Simulation summary

* N<sub>4</sub>Ti<sub>3</sub>W (P3m1): r²SCAN calculated band gap 0.00 eV
* NaMgBi (R-3m): HSE06 (remark: doubtful: it includes the strain energy of another functional's geometry) ΔH<sub>f</sub> -0.46 eV per atom
* ordered Ag<sub>2</sub>ZnSiSe<sub>1.5</sub>S<sub>2.5</sub> (P1), under uniaxial strain of +4.5% in the [100] direction: GGA-PBEsol strain energy 11.64 meV per atom, uniaxial stress (tension positive) 3.923 GPa
* N<sub>2</sub>NiPb<sub>2</sub> (Fmmm): r²SCAN total magnetic moment per atom 0.00 μ_B/atom
* ordered MgHf<sub>0.5</sub>Zr<sub>0.5</sub>Cu<sub>2</sub> (P4/mmm): LDA ΔH<sub>f</sub> -0.17 eV per atom
* ordered Cd<sub>0.75</sub>Zn<sub>0.25</sub>Se (R3m), under 2 GPa: PET-OMat-S+D3(BJ) (machine-learned potential) lowest optical-branch frequency at the BZ center (negative for an imaginary mode) 23.32 cm-1
* Hg<sub>2</sub>Mg<sub>3</sub>Se<sub>6</sub>Zn (P3m1): GGA-PBEsol calculated band gap 0.15 eV
* SrCa3Rh6Zn2 (R3m): PET-OMat-S (machine-learned potential) bulk modulus B 97 GPa
* Zr2GaSi2 (C2/c): r²SCAN electron-phonon coupling strength λ 0.543, mean free path of electrons at room temperature 4.355 nm
* ordered Cd<sub>0.5</sub>Mg<sub>0.5</sub>Se<sub>0.25</sub>Te<sub>0.75</sub> (R3m): r2SCAN+D3(BJ) (remark: doubtful: it includes the strain energy of another functional's geometry) ΔH<sub>f</sub> -0.85 eV per atom
* AgAlTiZn (Pmmm): GGA-PBEsol electronic DOS in a window of about ±0.2 eV centered on the Fermi energy 0.666 states/eV per atom, mean Fermi speed 3.910 10⁵ m/s, Voigt–Reuss–Hill shear modulus 49.03 GPa, Young's modulus (Voigt–Reuss–Hill average) 129.2 GPa, ν (Hill average) 0.317, polycrystalline longitudinal elastic wave velocity v<sub>l</sub> 5.244 km s⁻¹
* Hg<sub>3</sub>La<sub>2</sub>Sr (P4/mmm), +1.5% shear deformation between [100] and [001]: GGA-PBEsol electronic DOS in a window of about ±0.2 eV centered on the Fermi energy 0.999 states/eV per atom, strain energy 0.512 meV per atom, shearing stress (τ) 0.375 GPa